Computed values

K8MnGa4Al3O16(OH)4 [P1] / DFT-r2SCAN / atomic volume 14.2 Å³/atom
FeP3N6 [#72] / r2SCAN+rVV10 / net spin moment 0.50 μ_B/atom